DFT results

(110) TiVAl2 surface (#123), slab thickness = 9.6 Å
functional: LDA
remark: doubtful: it includes the strain energy of another functional's geometry
surface energy: 2.07 J/m2

BaCdBiF (P4/nmm), (100) surface, 6.9 Å film
functional: HSE06
theoretical smallest direct gap: 0.629 eV